Simulation summary

[PBEsol ΔSCF on HSE06 geometries] SiO2/Si(001) interface, Si atom (bonded to 1 F at 1.58 Å and 3 O at 1.60 to 1.62 Å; bonded to the added F; 3.2 Å into the amorphous SiO2 from the interface) at a Si dangling bond (backed by three O) with added F (charge 0; 2.9 Å into the amorphous SiO2 from the interface) in a stack (remark: atoms' shifts narrowly missed their lab check; one small model of the interface; the frozen core made Si's shifts 12% too large in test molecules): Si 2p core-level shift relative to the same atom in the defect-free structure = 0.97 eV, initial-state Si 2p binding energy shift relative to the same atom in the defect-free structure = 0.80 eV, Si 2p chemical shift due to final-state effects, relative to the same atom in the defect-free system = 0.17 eV
[HSE06 ΔSCF on r2SCAN geometries] c-Si, (Bi(Si)–Sb(Si)) defect complex, charge 0, atom: Si with 3 Si at 2.33 to 2.35 Å and 1 Sb at 2.52 Å, 2.5 Å from the defect (remark: such values missed their lab check; one k-point can split like atoms by about 0.3 eV; the frozen core may make Si's shifts 10 to 20% too large): Si 2p BE shift vs. pristine crystal = 0.06 eV